| Formula | System | Method | Remark | Result |
|---|---|---|---|---|
| step SiHCl3* → SiCl3* + H* on Si-precovered CsCl-type RuSi(110) (Ru/Si termination, 14.4 Si nm⁻²) | 0.97 nm² cell | harmonic transition-state theory on RPBE//rev-vdW-DF2 | the surface itself rearranges | log10 of the backward rate constant in s⁻¹ (300 °C, per site at unit coverages) 0.1 |
| elementary step Mo(C6H6)2* → Mo(C6H6)* + C6H6* on the Mo/N termination of β-Mo2N(001) | - | harmonic transition-state theory on RPBE//rev-vdW-DF2 | the path may rise further; a lower path, on which other bonds change too, may exist; only an estimate, as no saddle converged | log10 of the backward rate constant in s⁻¹ (300 °C, per site at unit coverages) -17.1; log10 of the reaction probability per collision from the gas (300 °C) -17.2 |
| the reaction MoOCl4* + SiCl3* → MoOCl3* + SiCl4* on Si-terminated Mo5Si3(110) | - | harmonic transition-state theory on rev-vdW-DF2 | this method missed its lab check on barriers; a bond is so stretched that an adsorbate may be little more than its pieces; the barrier may be too low, as DFT didn't follow the whole path; a much lower path may exist | log10 of the backward rate constant in s⁻¹ (300 °C, per site at unit coverages) 4.3 |
| *SiFN(CH3)2 → *SiN(CH3)2 + *F on the Co/Si-terminated CoSi2(110) facet | - | harmonic transition-state theory on RPBE//rev-vdW-DF2 | - | log10 of the backward rate constant in s⁻¹ (300 °C, per site at unit coverages) 4.6 |
| chlorine transfer to the surface (MoCl5* → MoCl4* + Cl*) on Si-terminated Mo3Si(110) with an initial Si adatom density of 8.9 nm⁻² | 1.35 nm² cell | harmonic transition-state theory on RPBE//rev-vdW-DF2 | further bonds break past the saddle | log10 of the backward rate constant in s⁻¹ (300 °C, per site at unit coverages) 5.6; log10 of the reaction probability per collision from the gas (300 °C) 0.0 |
| surface step Si3H8* + Br* → SiH3SiH2SiH2* + HBr* on the Mo/Si-terminated (110) surface of tetragonal MoSi2 | - | harmonic transition-state theory on rev-vdW-DF2 | this method missed its lab check on barriers; a bond is so stretched that an adsorbate may be little more than its pieces | log10 of the backward rate constant in s⁻¹ (300 °C, per site at unit coverages) 12.2 |
| Si2H6* → SiH3SiH2* + H* on tetragonal WSi2(112), Si-terminated, 4.8 CH3 nm⁻² precoverage | 1.24 nm² cell | harmonic transition-state theory on RPBE//rev-vdW-DF2 | the layer rearranges into a higher form than its reference, and a lower one may exist | log10 of the backward rate constant in s⁻¹ (300 °C, per site at unit coverages) 9.7 |
| the reaction Mo(CH2CHCH2)Cp(CO)2* → Mo(CH2CHCH2)(CO)2* + (Cp)* on Mo(321) | - | harmonic transition-state theory on optB88-vdW//rev-vdW-DF2 | the same calculation in rev-vdW-DF2 missed its lab check on barriers | log10 of the backward rate constant in s⁻¹ (300 °C, per site at unit coverages) -5.0 |
| decomposition of adsorbed Ir(hfac)(CO) to adsorbed Ir(CO) and adsorbed hexafluoroacetylacetonate on Ir(100) | hfac: hexafluoroacetylacetonate | harmonic transition-state theory on rev-vdW-DF2 | this method missed its lab check on barriers; the barrier may be too low, as DFT didn't follow the whole path | log10 of the backward rate constant in s⁻¹ (300 °C, per site at unit coverages) 5.7 |
| reaction Cu(CH3C(O)CHC(CH2)O)(P(CH3)3)* → Cu(P(CH3)3)* + CH3C(O)CHC(CH2)O* on Al/Cu-terminated η2-CuAl(001) (axes b < c < a) | - | harmonic transition-state theory on rev-vdW-DF2 | this method missed its lab check on barriers | log10 of the backward rate constant in s⁻¹ (300 °C, per site at unit coverages) 8.0 |
| CH3OH* dissociation into CH3* and OH* on Rh(211) with 9.4 preadsorbed CO per nm² | 1.07 nm² cell | harmonic transition-state theory on rev-vdW-DF2 | this method missed its lab check on clean surfaces' barriers; the layer rearranges into a higher form than its reference, and a lower one may exist | log10 of the backward rate constant in s⁻¹ (300 °C, per site at unit coverages) -1.3 |
| hydrogen transfer to the surface (Si3H8* → SiH3SiH2SiH2* + H*) on Si-terminated TaSi2(10-12) with an initial Si adatom density of 11.8 nm⁻² | 1.53 nm² cell | harmonic transition-state theory on RPBE//rev-vdW-DF2 | - | log10 of the backward rate constant in s⁻¹ (300 °C, per site at unit coverages) -2.1; log10 of the reaction probability per collision from the gas (300 °C) -12.5 |
| reaction Ni(tmeda)Cl* + Al(CH3)3Cl* → Ni(tmeda)(CH3)Cl* + Al(CH3)2Cl* on Al-terminated Ni2Al3(10-11) | tmeda: tetramethylethylenediamine | harmonic transition-state theory on rev-vdW-DF2 | this method missed its lab check on barriers; a bond is so stretched that an adsorbate may be little more than its pieces | log10 of the backward rate constant in s⁻¹ (300 °C, per site at unit coverages) 3.4 |
| dissociation of adsorbed BHBr2 into adsorbed BBr2 and H on W(110) | - | harmonic transition-state theory on RPBE//rev-vdW-DF2 | - | log10 of the backward rate constant in s⁻¹ (300 °C, per site at unit coverages) 8.8 |
| reaction Si2H6* → 2 SiH3* on Ni/Si-terminated NiSi(111) precovered with 1.9 Me-amd per nm² | 1.54 nm² cell, Me-amd: N,N'-dimethylacetamidinate | harmonic transition-state theory on r2SCAN+rVV10//rev-vdW-DF2 | the same calculation in rev-vdW-DF2 missed its lab check on clean surfaces' barriers; the layer rearranges into a higher form than its reference, and a lower one may exist; the search may have missed a lower arrangement of the layer; the barrier may be far too high, as the top wasn't joined to the reactant; getting through the layer probably has a higher barrier; no saddle, as the path falls straight to the products | log10 of the backward rate constant in s⁻¹ (300 °C, per site at unit coverages) 1.3 |
| dissociation of adsorbed HCl into Cl* and H* on Ru(0001) at a Cl precoverage of 6.9 nm⁻² | 1.02 nm² cell | harmonic transition-state theory on r2SCAN+rVV10//rev-vdW-DF2 | the same calculation in rev-vdW-DF2 missed its lab check on clean surfaces' barriers; the saddle is mainly another motion than the bond's breaking | log10 of the backward rate constant in s⁻¹ (300 °C, per site at unit coverages) 4.9 |
| reaction Al(CH3CH(CH2)CH3)(hfac)* → Al(CH3CH(CH2)CH3)* + hfac* on Al/Cu-terminated θ-CuAl2(101) | hfac: hexafluoroacetylacetonate | harmonic transition-state theory on rev-vdW-DF2 | this method missed its lab check on barriers; the surface itself rearranges; the saddle has no imaginary mode on a rigid slab | log10 of the backward rate constant in s⁻¹ (300 °C, per site at unit coverages) 9.3 |
| the reaction ScCp3* + H* → ScCp2* + CpH* on Sc/Si-terminated ScSi(010) (axes c < a < b) | - | harmonic transition-state theory on RPBE//rev-vdW-DF2 | the barrier may be far too high, as the path may not begin at the reactant's lowest pose; only an estimate, as no saddle converged | log10 of the backward rate constant in s⁻¹ (300 °C, per site at unit coverages) 6.1 |
| Al(Me-amd)(C2H5)2* → Al(Me-amd)(C2H5)* + C2H5* on the Al/Ru-terminated RuAl(110) surface | Me-amd: N,N'-dimethylacetamidinate | harmonic transition-state theory on RPBE//rev-vdW-DF2 | - | log10 of the backward rate constant in s⁻¹ (300 °C, per site at unit coverages) 1.7; log10 of the reaction probability per collision from the gas (300 °C) -14.2 |
| Ti(CH3)Cl3* + SiCl3* → Ti(CH3)Cl2* + SiCl4* over Si-terminated C49 TiSi2(021), with the axes ordered a < c < b | - | harmonic transition-state theory on optB88-vdW//rev-vdW-DF2 | the same calculation in rev-vdW-DF2 missed its lab check on barriers; the surface itself rearranges; the path may rise further; only an estimate, as no saddle converged; further bonds break past the saddle | log10 of the backward rate constant in s⁻¹ (300 °C, per site at unit coverages) 11.7 |
| elementary step SiH2I2* → SiH2I* + I* on the Cl-precovered (8.9 per nm²) Si-terminated IrSi(011) surface, axes b < a < c | 1.57 nm² cell | harmonic transition-state theory on rev-vdW-DF2 | this method missed its lab check on clean surfaces' barriers; DFT didn't follow the whole path | log10 of the backward rate constant in s⁻¹ (300 °C, per site at unit coverages) -4.2 |
| reaction Ni(CH2CHCH2)(Cp)* + O* → Ni(CH2CHCH2)* + cyclo[CH(O)CHCHCHCH]* on Ni(111) | - | harmonic transition-state theory on optB88-vdW//rev-vdW-DF2 | the same calculation in rev-vdW-DF2 missed its lab check on barriers; the path may rise further; only an estimate, as no saddle converged | log10 of the backward rate constant in s⁻¹ (300 °C, per site at unit coverages) 5.9 |
| the reaction Al(CH3)3* → Al(CH3)2* + CH3* on Al-terminated Al3Ta(110) precovered with 3.6 N(CH3)2 per nm² | 1.4 nm² cell | harmonic transition-state theory on RPBE//rev-vdW-DF2 | the layer rearranges into a higher form than its reference, and a lower one may exist; the saddle has no imaginary mode on a rigid slab; the barrier may be too low, as DFT didn't follow the whole path; the saddle is mainly another motion than the bond's breaking | log10 of the backward rate constant in s⁻¹ (300 °C, per site at unit coverages) 4.2 |
| the reaction HfCp2N* + H* → HfCpN* + CpH* on Hf/N-terminated HfN(100) | - | harmonic transition-state theory on r2SCAN+rVV10//rev-vdW-DF2 | the same calculation in rev-vdW-DF2 missed its lab check on barriers; the saddle is only one stage's, and another may be higher; the barrier may be far too high, as the path may not begin at the reactant's lowest pose; DFT didn't follow the whole path | log10 of the backward rate constant in s⁻¹ (300 °C, per site at unit coverages) -2.2 |